Computed values

Na3HfF8 in Cmcm
functional: DFT (PBE)
length of lattice vector a: 7.518 angstrom
lattice parameter b: 14.43 angstrom
unit-cell parameter c: 7.109 angstrom
density: 3.441 g/cm3
nearest-neighbor distance averaged over all atoms: 2.082 angstrom
shortest Hf–X distance (X in the first shell): 1.992 angstrom

GeSi7C8 in P3m1
functional: PET-OMat-S (machine-learned potential)
VRH shear modulus G: 178.4 GPa
E_Hill: 414.8 GPa
C11: 466.0 GPa
C12: 99.97 GPa
C13: 48.37 GPa
C33: 519.3 GPa

scheelite-type hafnium germanate
functional: optB88-vdW
calculated minimum direct band gap: 4.467 eV

zinc-blende ZnO, ε_biax = -1.5% in the (111) plane, all other strains zero
functional: HSE06 hybrid DFT
calculated band gap: 2.35 eV
measured: unstrained ZnO (zinc blende, F-43m): band gap = 3.27 eV